formula	system	functional	remark	bulk energy of the parent phase with respect to monoclinic P21/c bulk [meV per cation]
a free-standing (001) film of 2 cation layers cut from tetragonal (P42/nmc) ZrO2	indexed on a 3.6 × 3.6 × 5.2 Å cell, with 2 × (O replaced by 2 F) on each face per 26 Å² cell	LDA on r2SCAN+rVV10 geometries	not checked against measurements	54.7
isolated slab with 6 metal-atom layers built from bulk P21/c Hf0.5Zr0.5O2 in the (001) orientation	Hf and Zr ordered on alternate planes, bare slab with its in-plane cell relaxed, areas taken before relaxation	r2SCAN on r2SCAN+rVV10 geometries	not checked against measurements	0.3
(111) slab in vacuum with 8 cation layers cut from bulk rhombohedral HfO2 (space group R3)	indexing cell: 5.1 × 5.1 × 5.1 Å, surfaces: bare, face naming: by as-cut polarization	one-shot HSE06 on r2SCAN+rVV10 orbitals and geometries	not checked against measurements	211.0